Simulation summary

## Ba2SrWO6 (#12)
r2SCAN+rVV10 results
atomic volume: 16 Å3/atom

## Ti2TaOs2Ir (P-3m1)
PBE results
atomic volume: 15 Å3/atom

## Na2CoS2 (#137)
r2SCAN+rVV10 results
atomic volume: 20 Å3/atom

## AgTi2S4 (#12)
r2SCAN results
atomic volume: 19 Å3/atom